Calculated properties

Al2Ni [C2/m] (-0.75% biaxial strain parallel to (001)) was studied in DFT (PBEsol), where its longest Ni bond length in the first coordination shell equals 2.815 Å and its relative change in the (001) interplanar spacing equals 0.664 %. AsMn3P2Pd3 [P-6] was studied in PET-OMat-S (machine-learned potential), where its mean atomic volume equals 14.7 Å³ per atom. HfZrO4 [R-3m] was studied in DFT (PBE), where its computed minimum direct band gap equals 3.713 eV. Within rigid-ion Morse (force field), O8Si2TiZr [P321] (P321 ordering, 100% unlike pairs) is found to have a total energy with respect to the P3-ordered phase of 0.322 meV/atom.